First-principles data

Within LAK with a full core hole on r2SCAN geometries, an O atom (neighbours Ga at 1.87 Å (which has 4 O), Zn at 1.90 Å (3 O), Zn at 1.99 Å (4 O), In at 2.36 Å (5 O); 2.94 Å from the defect) at an O vacancy (charge +2; the missing O was bonded to 1 Ga and 2 Zn; nearest metals Zn at 2.6 Å, Zn at 2.8 Å, Zn at 2.9 Å, Ga at 2.9 Å and Ga at 3.5 Å) in a-InGaZnO4 (1 eV broadening, energy scale calibrated to ZnO's measured peak) (remark: not checked against measurements; a learned potential made the glass) is found to have a peak cross-section of the O K-edge absorption (1st of 3 peaks) of 1.05 Mb, a peak cross-section of the O K-edge absorption (2nd of 3 peaks) of 0.72 Mb and a peak cross-section of the O K-edge absorption (3rd of 3 peaks) of 0.65 Mb. Within HSE06 hybrid DFT, a C-on-O substitution in low quartz (SiO2) (charge +1, spin 1/2, about C1 symmetry, nucleus: O with 2 Si at 1.60 to 1.61 Å, 2.63 Å from the atom with the most spin) (remark: this charge is never the stable one) is found to have an isotropic ¹⁷O hyperfine coupling a of -25.2 MHz, an axial ¹⁷O hyperfine coupling b (A∥ = a + 2b) of -2.76 MHz, a quadrupole coupling eQVzz/h of ¹⁷O of -4.38 MHz, a field-gradient asymmetry η of 0.32, a net spin on the atom (in its Voronoi cell) of 0.021 electrons and a net s spin on the atom (in its PAW sphere) of 0.003 electrons. Within optB88-vdW//rev-vdW-DF2, the reaction Ru(EtCp)2(g) + 28 H2O(g) → Ru(s) + 14 CO2(g) + 37 H2(g) (remark: this method missed its lab check, putting depositions too far uphill) is found to have an electronic reaction energy of 12.09 eV, a reaction free energy with each gas at 1 bar (200 °C) of -5.69 eV, a reaction free energy with each gas at 1 bar (300 °C) of -8.03 eV and a reaction free energy with each gas at 1 bar (400 °C) of -10.47 eV.